At the DLPNO-CCSD(T)/CBS//B3LYP-D4 plus ωB97M-V/SMD solvation level, the wet-etch step in which HF in water breaks the Si-N bond of the SiCN cluster model Si(NH2)3-NHCH3 (microsolvated by 3 extra waters, 1 mol/L etchant, associative route) (remark: this method missed its lab check) shows a Gibbs energy of the reactant complex relative to the separated reactants (25 °C) of -8.7 kJ/mol, a Gibbs energy of the first transition state relative to the separated reactants (Si-F forms, 25 °C) of 4.7 kJ/mol, a Gibbs energy of the intermediate relative to the separated reactants (adduct, 25 °C) of -55.7 kJ/mol, a Gibbs energy of the second transition state relative to the separated reactants (Si-N breaks, 25 °C) of -29.1 kJ/mol and a Gibbs energy of the product complex relative to the separated reactants (25 °C) of -97.9 kJ/mol.
According to RPBE//r2SCAN+rVV10, the etch step *TaCl + *Cl → TaCl2(g) (the Ta is an adatom, and takes Cl from the terrace) on Ta(110) with 3.3 Cl/nm² on the terrace (in-plane supercell area: 1.23 nm2) (remark: not checked against measurements) has a reaction energy (to the adsorbed products, before desorption) of -0.29 eV.
According to RPBE//rev-vdW-DF2, the reaction RuOF* → RuF* + O* on Ru(0001) precovered with 5.9 N per nm² (1.02 nm² cell) (remark: this method puts whole depositions too far uphill) has a reaction energy (each species adsorbed separately) of -0.40 eV.
At the r2SCAN+rVV10 level, rearranged F-containing amorphous SiO2 after adsorption of 5.5 HF/nm² (in-plane supercell area: 1.45 nm2) (remark: a rebuilt layer, which a real surface needn't reach; one patch of a glass that a learned potential made) shows a mean Bader charge (added H bonded to 1 O) of 0.63 e and a mean H-O bond length (added H bonded to 1 O) of 0.974 Å.
At the transition-state theory on rev-vdW-DF2//r2SCAN+rVV10 level, the reaction Zn(CH3)2(g) → ZnCH3* + CH3* (dissociative adsorption; ZnCH3 goes to the P atom and CH3 to the In atom) at two bonded surface atoms (bare In and bare P) on adsorbate-free InP(110) (1.47 nm² simulation cell) (remark: r2SCAN+rVV10 missed its lab check on barriers) shows a log10 of the rate of crossing the barrier in s⁻¹ (from the gas at 1 Torr, per free site, 400 °C) of 3.2, a log10 of the rate of crossing the barrier in s⁻¹ (from the gas at 1 Torr, per free site, 550 °C) of 3.0, a log10 of the rate of crossing the barrier in s⁻¹ (from the gas at 1 Torr, per free site, 700 °C) of 2.9, a log10 of the rate constant of crossing the barrier in s⁻¹ (from the adsorbed state, 400 °C) of 10.3, a log10 of the rate constant of crossing the barrier in s⁻¹ (from the adsorbed state, 550 °C) of 10.8 and a log10 of the rate constant of crossing the barrier in s⁻¹ (from the adsorbed state, 700 °C) of 11.1.
According to harmonic transition-state theory on optB88-vdW//rev-vdW-DF2, the reaction H2* + F* → HF* + H* on Mo(110) precovered with 7.1 F per nm² (periodic surface cell of 1.12 square nanometres) (remark: the same calculation in rev-vdW-DF2 missed its lab check on clean surfaces' barriers; the layer rearranges into a higher form than its reference, and a lower one may exist; an adsorbed state may be short-lived) has a log10 of the backward rate constant in s⁻¹ (300 °C, per site at unit coverages) of 10.5.
According to hybrid DFT (HSE06), substitutional Mn on the Hf site in baddeleyite-type HfO2 (charge 0, spin 3/2, about C1 symmetry, nucleus: O with 1 Mn at 1.86 Å and 2 Hf at 2.08 to 2.09 Å, 1.86 Å from the atom with the most spin) has a net p spin on the atom (in its PAW sphere) of -0.058 electrons.
According to transition-state theory on optB88-vdW//r2SCAN+rVV10, the reaction [C6H4N3]* + Ru(tmm)(CO)3 → [C6H4N3]Ru(tmm)(CO)2* + CO (Ru(tmm)(CO)3 = tricarbonyl(trimethylenemethane)ruthenium) at a full inhibitor layer of benzotriazole (bound by benzotriazole + NH2* → C6H4N3* + NH3; 3.4 per nm²), less one molecule per cell, on non-crystalline Si3N4 with 4.3 surface NH2 and 4.3 surface NH per square nanometer (cell footprint 1.16 nm², gas pressure set to 10 Pa) (remark: not checked against measurements; from a constrained structure, not a true saddle; its edge-sharing tetrahedra may be unusually reactive; one patch of a glass that a learned potential made; the slab has a lower form; with estimated vibrations) has a log10 of the rate constant of the reaction from the adsorbed state in s⁻¹ (250 °C) of -4.3.
At the HSE06 on r2SCAN geometries level, an In atom (neighbours O at 2.06, 2.10, 2.11, 2.15 and 2.41 Å; nearest metal In at 3.09 Å; 2.15 Å from the defect) at an O vacancy (charge +1; the missing O was bonded to 3 In; nearest metals In at 2.1 Å, In at 2.3 Å, In at 2.5 Å, Ga at 3.2 Å and Zn at 3.6 Å) in a-InGaZnO4 at a low density of 4.75 g/cm³ (remark: a learned potential made the glass; it may ionize in a larger cell; this form is never the stable one in HSE06) shows a net s spin on the atom (in its PAW sphere) of 0.030 electrons, a net p spin on the atom (in its PAW sphere) of 0.011 electrons and a net d spin on the atom (in its PAW sphere) of 0.003 electrons.
At the DD-r2SCAN + one-dimensional multiphonon theory with HSE06 coupling level, substitutional Cu on the Si site in 4H-SiC (space group P6_3mc) (Si(h) site, total magnetization 3 μ_B (q = 0) and 2 μ_B (q = -1)) (remark: other routes probably dominate; such values missed their lab check badly, and real capture can be far faster) shows a direct multiphonon capture cross-section at 300 K (hole capture at charge -1) of 6.9e-23 cm².
At the r2SCAN+rVV10 level, W adatom on free-standing 1L 1H-WSe2 with one top-face Se atom exchanged for O (remark: not checked against measurements; the top is a crossing of two electronic states; a trap on the path costs more to leave; from below, a trap on the path costs more to leave; assumes that the spin changes freely) shows a barrier to pass through the sheet from where it lands (from above) of 1.42 eV and a barrier to pass through the sheet from where it lands (from below) of 0.16 eV.
At the scalar-relativistic CCSD(T) level, the B + W system (two neutral atoms in free space) (lowest-lying state found, unrestricted orbitals) (remark: unlike r2SCAN's) shows a net number of unpaired spins (1.6 Å apart) of 1 and a net number of unpaired spins (1.8 Å apart) of 1.
At the r2SCAN-D4//ωB97X-D3(BJ) level, Cl-atom loss on electron ionization of gaseous CClI2 (products: CI2⁺ + Cl + 2 e⁻) (remark: not checked against measurements) shows a thermochemical threshold energy at 0 K of 11.16 eV.
At the HSE06//r2SCAN+rVV10 level, the reaction OH(surface) + 1/2 Cl2(g) → Cl(surface) + 1/2 O2(g) + 1/2 H2(g) on hydroxylated rutile SnO2(110), with 4.7 terminal OH and 4.7 bridging OH per nm², after replacing 4.7 OH per nm² by Cl (1.29 nm² cell) (remark: not checked against measurements; sensitive to the slab's thickness) shows a mean reaction energy (from zero up to this coverage) of 1.35 eV.
At the DFT (r2SCAN) level, an O atom (bonded to 1 Ga and 3 Zn; 2.90 Å from the defect) at an O vacancy holding one H (charge +1; as H on metal; the missing O was bonded to 4 Zn; nearest metals Zn at 1.7 Å, Zn at 2.1 Å, Zn at 2.7 Å, Zn at 2.7 Å and Ga at 3.2 Å) in amorphous Ga-Zn oxide (Ga:Zn = 1:5) (remark: not checked against measurements; a learned potential made the glass; without the cell's charged background, about 0.2 eV higher per unit of positive charge; with the core hole its sign may differ) shows an initial-state O 1s binding-energy shift (relative to its element's mean in the defect-free film) of -0.27 eV and an initial-state O 1s binding-energy shift (relative to the same atom without the defect) of -0.02 eV.
At the r2SCAN+rVV10//rev-vdW-DF2 level, the reaction RhF6* + AlCl3* → RhF5* + AlCl3F* on Al/Rh-terminated RhAl(110) (remark: the same calculation in rev-vdW-DF2 missed its lab check; only an estimate, as no saddle converged; the top lies below the separated reactants or products) shows an activation barrier from the separately adsorbed reactants of -1.67 eV.